First-principles data

The reaction O-SiMe(OMe)2* + H2O → O-SiMe(OH)(OMe)* + MeOH (co-reactant's ligand exchange; following O-H* + SiMe(OMe)3 → O-SiMe(OMe)2* + MeOH; the grafted Si is bonded to one O of the surface) on a-SiO2 with 4.1 OH/nm² (A = 1.45 nm² per surface cell) was studied in r2SCAN+rVV10 (remark: one patch of a glass that a learned potential made), where its Si–O distance for the bond formed in the reaction, in the product equals 1.64 Å and its H–O distance for the bond formed in the reaction, in the product equals 0.98 Å.